DFT results

- Br segregated at the Σ5 (310)[001] symmetric tilt grain boundary in bcc Mo, substituting on the most compressed Mo site, one solute atom per 0.78 nm²: r2SCAN (remark: this method missed its lab check) dopant or impurity segregation energy, bulk Mo substitutional site as zero (negative if trapped) -0.29 eV